DFT results

CCSD(T)//ωB97X-D3(BJ) run on dissociative electron ionisation of an isolated AlOBr molecule into AlBr⁺, atomic oxygen and 2 outgoing electrons (remark: not checked against measurements) finished: thermochemical threshold at 0 K = 13.45 eV
PBE0-D3(BJ)//ωB97X-D3(BJ) run on dissociative electron ionisation of an isolated AsI3 molecule into AsI2⁺, atomic iodine and 2 outgoing electrons (remark: not checked against measurements) finished: thermochemical threshold at 0 K = 9.97 eV